crystal & space group & system & theory & result \\
\hline
Na₂FeRhO₄ & P2/m, monoclinic & - & r²SCAN+U & volume 10.7 Å³/atom \\
MnAl₃Sb₃Se & R3m, rhombohedral & wavelength: 248 & HSE06 with independent particles & absorption coefficient at 248 nm on HSE06's bands 138.17 per μm; electronic permittivity by independent particles on HSE06's bands 8.29 \\
Ba3Nb5O14N & P2 & - & r²SCANh & theoretical band gap 2.27 eV \\
Cs2Rb2K2O & I41/acd & - & r²SCAN & density 1.92 g/cm³; energy above competing phases 41 meV/atom; cohesive energy 1.52 eV/atom; states at Fermi level 0.55 per eV per atom \\
AlHf₄N₅ & P3m1, trigonal & - & r²SCAN & least plasma energy over polarisations 1.01 eV; ratio of the second-greatest to the greatest of the three principal plasma energies 1; share of sunlight that a flat surface absorbs 25 %; transmittance of daylight through a film 10 nm thick 49 %; plasmonic quality −ε1/ε2 at 800 nm 0.00; reflectance at 800 nm 73 % \\
Be₂Sn₂As₃P & C2, monoclinic & - & Boltzmann equation in r²SCAN & share of the lattice thermal conductivity that is tunnelling between modes at 300 K by the Boltzmann equation in r2SCAN 0.12 %; ratio of the best direction's lattice thermal conductivity to the worst's at 300 K by the Boltzmann equation in r2SCAN 1.06; lattice thermal conductivity in its worst direction at 300 K by the Boltzmann equation in r2SCAN 23.48 W/(m K); mean width of the phonons, as a share of their frequency, at 300 K by the Boltzmann equation in r2SCAN 0.40 %; mean lattice thermal conductivity at 300 K by the Boltzmann equation in r2SCAN 24.38 W/(m K) \\
YMn₂H & C2/m, monoclinic & - & r²SCAN & largest atomic moment 4.04 μB; magnetisation 0.00 T; size of the spin polarisation at Fermi level 0.00 %; lead of parallel spins over the best other order -195 meV per magnetic atom \\
MgSb₂Te₄ & R3̄m, rhombohedral & - & AMSET without the carriers' screening of phonons (r²SCAN's bands fitted to HSE06's, with spin-orbit coupling) & share of polar phonons in the pure crystal's scattering of electrons at 300 K 97 %; ratio of the best axis's peak power factor with electrons at 300 K by AMSET to the worst axis's at that doping 1.8; peak power factor with electrons at 300 K by AMSET along the best axis 60.8 μW/(cm K²); conductivity with 10¹⁹ electrons per cm³ at 300 K by AMSET 419 S/cm; mobility with 10¹⁹ electrons per cm³ at 300 K by AMSET 262 cm²/(V s) \\